Computed values

[r²SCAN] rhombohedral K₂ZnS₂O₆ in R-3m, no. 166: calculated direct band gap = 5.09 eV
[r²SCAN] hexagonal PbCuAc in P6₃/mmc, no. 194: total magnetic moment per atom = 0.00 Bohr magnetons per atom
[r²SCAN] cubic Al₆MgSiC₄O₄ in F-43m, no. 216: heat of formation = -1.49 eV per atom
[r²SCAN] NiRhSb2Te2 in P21: heat of formation = -0.35 eV per atom
[HSE (32% exact exchange)] C in strained Al₁₆Ga₂₈In₄N₄₈ (ε = +2%): energy of formation from the unstrained binaries = 51 meV per cation
[r²SCAN+rVV10] rhombohedral LaRbO₂ in R-3m, no. 166: ρ_calc = 5.46 g cm⁻³, energy relative to competing phases = -106 meV per atom, cohesive energy = 5.56 eV per atom
[GGA-PBE] cubic Co₃Si in Pm-3m, no. 221, (111) face: vacuum work function = 4.86 eV
[GGA-PBEsol] LiSi11BO24 in P1: mean atomic volume = 20.7 Å3/atom
[GGA-PBE] H-Si-Si(O)(O)-OH dimer configuration: strain and crowding energy E_strain+crowding = 0.50 eV per dimer, ionization energy = 4.64 eV
[r²SCAN+rVV10] rhombohedral ZrAg₂Br₆ in R-3, no. 148: total magnetic moment per atom = 0.00 Bohr magnetons per atom
[r²SCAN] trigonal Al₂DySi₂ in P-3m1, no. 164: ρ_calc = 4.56 g cm⁻³, energy relative to competing phases = -9 meV per atom, electronic DOS g(EF) = 0.30 per eV per atom
[DD-RSH-CAM, with the vacuum from r²SCAN+rVV10] tetragonal ordered BeTe₀.₅Se₀.₅ in P-4m2, no. 115, (100) face: ionisation energy (DD-RSH-CAM) = 6.00 eV, E_vac − E_CBM (DD-RSH-CAM) = 3.08 eV
[r²SCAN] rhombohedral AuNaF₆ in R-3, no. 148: ρ_calc = 4.86 g cm⁻³, energy relative to competing phases = -182 meV per atom, cohesive energy = 2.85 eV per atom
[r²SCAN+rVV10] tetragonal CdRb₂Cl₄ in I4/mmm, no. 139: total magnetic moment per atom = 0.00 Bohr magnetons per atom
[learned potential, on a structure that it relaxed and DFT didn't] tetragonal CuZrGe₂ in P4/nmm, no. 129, (112) face: E_ads(H) (MLIP relaxation and energy) = -0.59 eV
[r²SCAN] rhombohedral Pd₉B in R-3, no. 148 (remark: the magnetic order is undecided): highest magnetic moment on any atom = 0.15 μ_B, net magnetization = 0.05 T, abs(P(EF)) = 21 %, FM stabilisation energy against the most favourable competing order = 1 meV per magnetic atom
[HSE (33% exact exchange) with charged-cell correction] GaP–GaAs alloy (30% GaAs) doped with Be to 10^19.6 cm⁻³, grown at 900 °C, anion share 0.75 and a hydrogen partial pressure of 10^−1 bar, with a post-growth anneal at 550 °C: acceptor level EA = 0.0336 eV
[r²SCAN] BaAcAl6 in Pmm2, interstitial H: single-atom hydrogen binding energy in the host = 0.60 eV, effective volume of one added hydrogen atom = -1.1 Å³, net spin moment change of the simulation cell after inserting one hydrogen atom = 0.00 μ_B
[HSE] SrCa3O4 in Pm-3m: calculated direct band gap = 5.02 eV
[r²SCAN] rhombohedral W₂BaCs₂O₈ in R-3m, no. 166: mean atomic volume = 20.0 Å3/atom
[r²SCAN] MoC on 1.8 nm HfO2 and 0.7 nm SiO2, cap plane with 2 Al, oxygen plane with 2 N: gate threshold voltage = 0.181 V, channel sheet density Ns = 8.01 10¹²/cm², metal gate EWF = 4.39 eV
[GGA-PBE] KNi2As2 in I4/mmm: ρ_calc = 4.93 g cm⁻³, cohesive energy = 3.65 eV per atom, electronic DOS g(EF) = 0.60 per eV per atom
[r²SCAN] rhombohedral Mo₂W₇Ge in R-3m, no. 166: ρ_calc = 16.45 g cm⁻³, energy relative to competing phases = 84 meV per atom, cohesive energy = 7.05 eV per atom, electronic DOS g(EF) = 0.38 per eV per atom
[r²SCAN] rhombohedral HgNaF₃ in R3c, no. 161: calculated energy gap = 2.14 eV
[r²SCAN+rVV10] tetragonal RbIF in I4/mmm, no. 139: total magnetic moment per atom = 0.00 Bohr magnetons per atom
[r²SCAN+rVV10] hexagonal TiSi₂N₄ in P6₃/mmc, no. 194, no spin: ρ_calc = 3.72 g cm⁻³, cohesive energy = 6.13 eV per atom
[r²SCAN] SnS doped to 10^19.82 cm⁻³ with sodium, grown at 295 °C in 10^−2.5 bar of hydrogen with the anion chemical potential a fraction 1 of the way from the anion-poor to the anion-rich limit, and subsequently annealed at 275 °C (remark: hydrogen from H2 or its compound with the anion, whichever gives it the lower chemical potential): base-10 logarithm of the hole concentration per cm³ = 19.83, acceptor level EA = 0.00141 eV, common logarithm of the solubility per cubic centimeter = 20.08, supersaturation Δμ = -0.0793 eV
[GGA-PBE] orthorhombic RuCeB₂ in Pnma, no. 62, (101) face: surface formation energy = 1.68 J/m^2
[HSE] monoclinic ThTeI₂ in C2/m, no. 12: calculated direct band gap = 1.83 eV
[r²SCAN (on a learned potential's structures, which DFT didn't relax again where its forces were small, with any size correction from that potential's own relaxations)] ilmenite-type ZnSiO₃ in R-3, no. 148, ion: Zn, by: vacancy, directions: 1: activation energy for zinc vacancy hopping = 0.41 eV
[GGA-PBE] surface of H₃CO–Si–Si(O)–H dimers strained by +1%: strain and crowding energy E_strain+crowding = 1.15 eV per dimer
[PBEsol barriers and modes in the five-frequency model] Pb dissolved in Cu at 175°C under −1.5 GPa (remark: positive pressure is hydrostatic tension): log₁₀ solute diffusivity (cm²/s) = -21.39